Within ωB97X-D3(BJ), gaseous Mo(OH)2⁺ (quartet, cation of: dihydroxomolybdenum) is found to have a zero-point energy of 0.730 eV, a lowest harmonic vibrational wavenumber of 118 cm-1 and a max. harmonic vib. freq. of 3830 cm-1.
Within ωB97M-V//ωB97X-D3(BJ), the gas-phase dissociation MoCpH(CO)⁻ → MoCpH⁻ + CO (remark: not checked against measurements; a ground state's spin is unsure) is found to have a reaction energy for dissociation at 0 K of 2.11 eV.